Calculated properties

Al6CoNiTa4 (P2/m, no. 10)
functional: MACE-MPA-0 (machine-learned potential)
mixing energy relative to Ta2NiAl3 and Ta2CoAl3 in the R-3m structure: 0.874 meV per atom